Compound  Case  Theory  Remark  Result
graphite(0001) slab  one impact of a neutral 14 eV Ar atom, incident at 45° from the normal, on a line that passes 1.47 Å from C at the top and 0.92 Å from C at the top, slab at 0 K, at the moment of the greatest force on the projectile  r2SCAN molecular dynamics  one trajectory, not a mean  force on the projectile 12.4 eV/Å; distance from the projectile to the nearest C atom 2.02 Å; depth of the projectile (below the host's highest atom, negative above it) -1.72 Å; kinetic energy of the projectile 7.75 eV
pristine W(100)  one impact of a neutral 8 eV He atom, incident along the normal, on a line that passes 1.63 Å from W at the top and 1.06 Å from W 1.5 Å below the top, slab at 0 K, at the moment of the greatest force on the projectile  r2SCAN molecular dynamics  one trajectory, not a mean  force on the projectile 11.4 eV/Å; distance from the projectile to the nearest W atom 1.43 Å; depth of the projectile (below the host's highest atom, negative above it) 0.54 Å; kinetic energy of the projectile 1.11 eV